HSE06-D3(BJ)//r2SCAN+rVV10 with a ωB97M-V cluster correction predicts that the etch step (*N)2SiF2 + HF(g) → (*N)SiF3 + *NH (HF breaking the Si-N back bond; once the site has reacted with 1 HF; the site also has a dative bond to *NH2) on β-Si3N4(0001) with 6.0 F and 6.0 NH per nm² (1.50 nm² cell) (remark: r2SCAN+rVV10 missed its lab check on barriers; a lower adsorbed state, with the proton already passed, may exist) has an E(TS) − E(adsorbed reactants) of 1.07 eV.
r2SCAN+rVV10 predicts that the reaction O-GaEt2* + H2O + H2O → O-GaEt(OH)* + C2H6 + H2O (co-reactant's ligand exchange; following O-H* + GaEt3 → O-GaEt2* + C2H6; the grafted Ga is bonded to one O and one OH of the surface) on low-cristobalite SiO2(101) with 4.9 single silanol groups per square nanometre (1.63 nm² supercell) (remark: this method missed its lab check on barriers) has a surface reaction barrier from the adsorbed reactant, E_act of 1.05 eV, an energy of the transition state above the separated reactants of -0.47 eV and an Ea,rev (from adsorbed products) of 0.69 eV.
r2SCAN+rVV10 predicts that the reaction P-O + NH3 → P-NH2 + H-O of one molecule with one P-O bond in BPSG with an atomic ratio B:P:Si = 3:2:14 (modeled as Si28B6P4O75) (at one typical 1.58 Å bond of the attacked PO4 unit, leaving O attached to 1 B and 1 P, its other bond at 140° to this one) (remark: barely checked against measurements; the glass is a bond-switching model; other bonds change too; probably about 0.2 eV too low, to judge by coupled cluster on molecules; includes the molecule's move from another atom, where it may react more easily) has an E_act with respect to the molecule's most favorable state next to the bond of 2.42 eV.
HSE06-D3(BJ)//r2SCAN+rVV10 predicts that the reaction SiCl2(g) + Cl* → SiCl3* (insertion in a surface bond) at a surface Si atom on Si(111):Cl (1.15 nm² supercell) (remark: not checked against measurements) has a surface reaction barrier from the adsorbed reactant, E_act of 0.87 eV, an energy of the transition state above the separated reactants of 0.51 eV, a reverse barrier of 1.51 eV and a maximum uphill energy along the reaction pathway, from any state to any later one of 0.87 eV.
HSE06-D3(BJ)//r2SCAN+rVV10 predicts that the reaction C2H5S* → C2H4 + S* + H* at a full inhibitor layer of ethanethiol (bound by EtSH + OH* → C2H5S* + H2O; 4.5 per nm²) on amorphous Al2O3 surface with an OH density of 7.2 nm⁻² (surface cell area 1.11 nm²) (remark: r2SCAN+rVV10 missed its lab check on layers' densities and losses; one patch of a glass that a learned potential made; the slab has a lower form) has a kinetic barrier of 2.42 eV, a reaction energy ΔE, products in the adsorbed state of 1.86 eV, an energy of reaction to the separated products of 2.10 eV and an energy cost of desorbing the volatile by-product of 0.25 eV.
rev-vdW-DF2//r2SCAN+rVV10 gives the reaction AcOH → OAc* + H* (by O-H scission; AcOH = acetic acid) on clean platinum (111) surface (surface cell area 1.07 nm²) (remark: r2SCAN+rVV10 missed its lab check on barriers; its electronic state is in doubt) an ETS − EIS, with the adsorbed state as initial state (IS) of 0.60 eV and a saddle-point energy relative to the isolated reactants of -0.05 eV.
ωB97M-V//r2SCAN+rVV10 gives the etch step CHF3(g) → CHF2 (on 1 Hf and 1 O) + F (on 2 Hf) (CHF3 breaking its C-F bond) on bare m-HfO2(001) surface (1.06 nm² supercell) (remark: not checked against measurements; the surface is metastable, as it has a lower form) a forward activation barrier starting from the adsorbed reactant of 0.78 eV, a ΔETS (relative to the separated reactants) of 0.11 eV, a reverse barrier of 3.40 eV and an effective activation energy Ea,eff (largest uphill climb from any state to a later one) of 0.78 eV.
RPBE//r2SCAN+rVV10 gives the reaction H* + H* → H2(g) (recombinative desorption) at two neighbouring top atoms (Si-H and Ge-H) on Si(111):H (1.15 nm² supercell) (remark: r2SCAN+rVV10 missed its lab check on barriers) an activation energy barrier (Ea) of 1.95 eV, an Ea,rev (from adsorbed products) of 0.13 eV and an overall activation energy, largest rise from any state to a later one, with desorption included of 1.95 eV.
r2SCAN+rVV10 predicts that the reaction C4H10O3P* + H2O → BuPO3H2 + OH* at a full inhibitor layer of butylphosphonic acid (bound by BuPO3H2 → PC4H10O3* + ½ H2; 5.4 per nm²) on clean copper (111) surface (surface cell area 1.48 nm²) (remark: this method missed its lab check on layers' densities and losses; includes a rearrangement of the surface; other bonds change too) has an ETS − EIS, with the adsorbed state as initial state (IS) of 0.74 eV.